Calculated properties

r²SCAN run on MgZrPd2 (I4/mmm) finished: lattice constant a = 4.608 Å, lattice constant c = 6.521 Å, density = 7.875 g/cm³, mean distance to the nearest neighbour = 2.822 Å, mean distance from Zr to its 8 nearest neighbours = 2.822 Å
r²SCAN run on tetragonal N2 O1 Zr2 (I4/mmm) finished: lattice constant a = 4.013 Å, lattice constant c = 11.05 Å, density = 4.226 g/cm³, mean distance to the nearest neighbour = 2.042 Å, mean distance from Zr to its 5 nearest neighbours = 2.121 Å
r²SCAN run on cubic Al3 Mn1 (Pm-3m), at 12 GPa finished: lattice constant a = 3.730 Å, density = 4.349 g/cm³, mean distance to the nearest neighbour = 2.637 Å, mean distance from the Mn site to its 12 nearest neighbours = 2.637 Å [measured: Al3 Mn1 (phase not stated) at ambient pressure: density = 3.896 g/cm³ (X-ray)]
r²SCAN run on rhombohedral Au2 In2 Sb1 Sn1 (R3m) finished: lattice constant a = 4.624 Å, lattice constant c = 24.11 Å, density = 9.641 g/cm³, mean distance to the nearest neighbour = 2.859 Å
r²SCAN run on trigonal C1 V2 (P-3m1), -1.2% uniaxial strain along [11-20] finished: lattice constant a = 2.877 Å, lattice constant c = 4.510 Å, density = 5.897 g/cm³, mean distance to the nearest neighbour = 2.009 Å, shortest distance from V to its first shell of neighbours = 2.009 Å, longest distance from V to its first shell of neighbours = 2.024 Å [measured: unstrained C1 V2 (Mo2C type, P-3m1): a = 2.9, c = 4.587 Å, density = 5.75 g/cm³ (x-ray)]
r²SCAN run on tetragonal In1 N4 Sc3 (P4/mmm), +1% uniaxial strain along [001] finished: lattice constant a = 3.206 Å, lattice constant c = 9.230 Å, density = 5.352 g/cm³, mean distance to the nearest neighbour = 2.255 Å, shortest distance from Sc to its first shell of neighbours = 2.234 Å, longest distance from Sc to its first shell of neighbours = 2.343 Å
r²SCAN run on tetragonal Mn1 Os1 Si4 (P4/mmm) finished: lattice constant a = 2.836 Å, lattice constant c = 10.24 Å, density = 7.207 g/cm³, mean distance to the nearest neighbour = 2.373 Å
r²SCAN run on orthorhombic Cd1 Se1 Te1 Zn1 (Pmm2) finished: lattice constant a = 4.287 Å, lattice constant b = 4.342 Å, lattice constant c = 6.154 Å, density = 5.572 g/cm³, mean distance to the nearest neighbour = 2.582 Å
r²SCAN run on orthorhombic Ag1 Ba1 Ga1 Zn2 (Imm2), at 1 GPa finished: lattice constant a = 4.659 Å, lattice constant b = 4.727 Å, lattice constant c = 10.08 Å, density = 6.669 g/cm³, mean distance to the nearest neighbour = 2.766 Å, shortest distance from Ag to its first shell of neighbours = 2.643 Å
r²SCAN run on B4 MgO finished: lattice constant a = 3.284 Å, lattice constant c = 5.024 Å, density = 2.852 g/cm³, mean distance to the nearest neighbour = 1.968 Å, mean distance from Mg to its 4 nearest neighbours = 1.972 Å [measured: MgO (magnesia, Fm-3m): density = 3.58 g/cm³]
r2SCAN+rVV10 run on rhombohedral Bi2 Ge1 Te4 (R-3m), +1.5% uniaxial strain along [1-100] finished: lattice constant a = 4.379 Å, lattice constant c = 41.72 Å, density = 7.264 g/cm³, mean distance to the nearest neighbour = 3.029 Å, shortest distance from Te to its first shell of neighbours = 3.001 Å, longest distance from Te to its first shell of neighbours = 3.267 Å [measured: unstrained Bi2 Ge1 Te4 (trigonal, R-3m): a = 4.318, c = 41.259 Å (XRD), density = 7.512 g/cm³ (X-ray density)]
r²SCAN run on orthorhombic Cu2 Si1 (Immm) finished: lattice constant a = 2.738 Å, lattice constant b = 3.537 Å, lattice constant c = 7.399 Å, density = 7.193 g/cm³, mean distance to the nearest neighbour = 2.463 Å
r²SCAN run on orthorhombic Ir1 Si1 Y2 (Amm2), +2% uniaxial strain along [001] finished: lattice constant a = 3.878 Å, lattice constant b = 4.207 Å, lattice constant c = 10.85 Å, density = 7.466 g/cm³, mean distance to the nearest neighbour = 2.713 Å, shortest distance from Ir to its first shell of neighbours = 2.463 Å
r²SCAN run on monoclinic F1 La2 N1 Se1 (C2/m) finished: lattice constant a = 13.56 Å, lattice constant b = 4.074 Å, lattice constant c = 9.866 Å, density = 5.852 g/cm³, mean distance to the nearest neighbour = 2.539 Å, β of the conventional cell = 125.7 °
r²SCAN run on ScInBiO2 (I4mm), -2.4% biaxial strain in the (001) plane finished: lattice constant a = 3.642 Å, lattice constant c = 13.31 Å, density = 7.535 g/cm³, mean distance to the nearest neighbour = 2.324 Å, shortest distance from Bi to its first shell of neighbours = 3.318 Å, longest distance from Bi to its first shell of neighbours = 3.804 Å
r²SCAN run on trigonal Ga2 P1 Sb1 (P3m1), +0.5% uniaxial strain along [1-100] finished: lattice constant a = 4.096 Å, lattice constant c = 6.758 Å, density = 4.958 g/cm³, mean distance to the nearest neighbour = 2.444 Å, shortest distance from P to its first shell of neighbours = 2.370 Å, longest distance from P to its first shell of neighbours = 2.471 Å
r²SCAN run on hexagonal Hf1 N6 Nb2 Zr3 (P-6m2) finished: lattice constant a = 3.097 Å, lattice constant c = 16.58 Å, density = 8.707 g/cm³, mean distance to the nearest neighbour = 2.242 Å
GGA-PBEsol run on CsCl-type ScPt finished: lattice constant a = 3.260 Å, density = 11.51 g/cm³, mean distance to the nearest neighbour = 2.823 Å [measured: a = 3.268 Å (CsCl type)]
GGA-PBEsol run on LaCuAl3 (Fmm2) finished: lattice constant a = 6.014 Å, lattice constant b = 6.038 Å, lattice constant c = 10.57 Å, density = 4.905 g/cm³, mean distance to the nearest neighbour = 2.573 Å, mean distance from Al to its 4 nearest neighbours = 2.597 Å
r²SCAN run on rhombohedral Al1 Ga3 In3 Sb7 (R3m) finished: lattice constant a = 4.470 Å, lattice constant c = 76.79 Å, density = 5.372 g/cm³, mean distance to the nearest neighbour = 2.704 Å
r²SCAN run on La3O4At (P4/mmm) finished: lattice constant a = 4.162 Å, lattice constant c = 9.942 Å, density = 6.659 g/cm³, mean distance to the nearest neighbour = 2.533 Å
r²SCAN run on orthorhombic Cd2 S3 Se2 Zn3 (Imm2) finished: lattice constant a = 3.997 Å, lattice constant b = 4.016 Å, lattice constant c = 28.71 Å, density = 4.866 g/cm³, mean distance to the nearest neighbour = 2.423 Å, shortest distance from S to its first shell of neighbours = 2.363 Å
HSE06 run on Zn2SnSiAs4 (I-42m), at 1 GPa finished: lattice constant a = 5.683 Å, lattice constant c = 11.45 Å, density = 5.187 g/cm³, mean distance to the nearest neighbour = 2.418 Å, shortest distance from Zn to its first shell of neighbours = 2.445 Å, longest distance from Zn to its first shell of neighbours = 2.445 Å
HSE06 run on NaBiHf2O6 (Imm2) finished: lattice constant a = 5.767 Å, lattice constant b = 7.954 Å, lattice constant c = 5.763 Å, density = 8.604 g/cm³, mean distance to the nearest neighbour = 2.114 Å, shortest distance from Bi to its first shell of neighbours = 2.293 Å
r²SCAN run on tetragonal Al2 As1 Sb1 (P-4m2), -1% uniaxial strain along [110] finished: lattice constant a = 4.178 Å, lattice constant c = 5.955 Å, density = 4.004 g/cm³, mean distance to the nearest neighbour = 2.534 Å, shortest distance from As to its first shell of neighbours = 2.500 Å, longest distance from As to its first shell of neighbours = 2.500 Å
r²SCAN run on orthorhombic Ge1 O3 Zn1 (Amm2), +1% uniaxial strain along [010] finished: lattice constant a = 3.009 Å, lattice constant b = 5.636 Å, lattice constant c = 8.435 Å, density = 4.319 g/cm³, mean distance to the nearest neighbour = 1.804 Å, shortest distance from Zn to its first shell of neighbours = 2.019 Å
r2SCAN+D3(BJ) run on HfTeS4 (C2/m) finished: lattice constant a = 13.35 Å, lattice constant b = 3.698 Å, lattice constant c = 6.536 Å, density = 5.098 g/cm³, mean distance to the nearest neighbour = 2.570 Å, mean distance from Te to its 6 nearest neighbours = 2.642 Å
r²SCAN run on PbGe8Si3 (P3m1), at 2 GPa finished: lattice constant a = 3.985 Å, lattice constant c = 19.84 Å, density = 5.310 g/cm³, mean distance to the nearest neighbour = 2.424 Å, shortest distance from Ge to its first shell of neighbours = 2.377 Å, longest distance from Ge to its first shell of neighbours = 2.682 Å
r²SCAN run on monoclinic As2 O2 Sr2 Te3 (C2/m) finished: lattice constant a = 13.94 Å, lattice constant b = 4.118 Å, lattice constant c = 9.621 Å, density = 5.305 g/cm³, mean distance to the nearest neighbour = 2.322 Å, β of the conventional cell = 123.0 °
r²SCAN run on A15 V3Au (Pm-3n) finished: lattice constant a = 4.845 Å, density = 10.22 g/cm³, mean distance to the nearest neighbour = 2.494 Å, mean distance from Au to its 12 nearest neighbours = 2.708 Å [measured: a = 4.876 Å (A15)]
r²SCAN run on orthorhombic Co2 Mn1 Sn3 (Cmmm), +2% biaxial strain in the (100) plane finished: lattice constant a = 5.455 Å, lattice constant b = 9.025 Å, lattice constant c = 4.449 Å, density = 8.019 g/cm³, mean distance to the nearest neighbour = 2.655 Å, shortest distance from Sn to its first shell of neighbours = 2.636 Å
r²SCAN run on rhombohedral Mo1 O6 Zn3 (R3), +1% biaxial strain in the (0001) plane finished: lattice constant a = 5.235 Å, lattice constant c = 13.88 Å, density = 5.867 g/cm³, mean distance to the nearest neighbour = 1.895 Å, shortest distance from Mo to its first shell of neighbours = 1.805 Å, longest distance from Mo to its first shell of neighbours = 1.805 Å